- HfSi₂N₄ (space group Pm, No. 6), neutral N vacancy defect (site 2 of 8), relative to the pure elements, supercell of 28 atoms: DFT-LDA defect formation energy 3.85 eV
- ScInN2 (space group P3m1), neutral Sc-on-In antisite, 36-atom cell, from the pure elements: MACE-MPA-0+D3(BJ) (machine-learned potential) defect formation energy -3.69 eV
- hcp iridium, neutral vacancy, relative to the pure elements, supercell of 36 atoms: GGA-PBEsol (remark: doubtful) defect formation energy 1.43 eV; vs lab value: Ir (Fm-3m): vacancy formation energy 1.97 eV
- TiSi2-type Al₂Ru, neutral O interstitial defect, 24-atom host supercell, Ru-rich regime: GGA-PBEsol defect formation energy -0.51 eV
- Al₃Ga₃As₅Sb (space group P3m1, No. 156), neutral antisite As on the Sb sublattice, relative to the pure elements, supercell of 48 atoms: PW91 (remark: doubtful: it includes the strain energy of another functional's geometry) defect formation energy -0.76 eV
- In₄P₂AsSb (space group Pm, No. 6), neutral antisite Sb on the As sublattice, relative to the pure elements, supercell of 32 atoms: GGA-PBE (remark: doubtful: it includes the strain energy of another functional's geometry) defect formation energy 0.62 eV
- Si₂GeSn (space group P4̄m2, No. 115), neutral Si vacancy defect, +2% biaxial (001) strain, 32-atom supercell, elemental reference states: DFT-LDA (remark: doubtful: it includes the strain energy of another functional's geometry) defect formation energy 2.39 eV
- SnSi₄Ge₅ (space group Cm, No. 8), neutral antisite Sn on the Si sublattice (site 4 of 4), relative to the pure elements, supercell of 30 atoms: r2SCAN meta-GGA (remark: doubtful: it includes the strain energy of another functional's geometry) defect formation energy 0.04 eV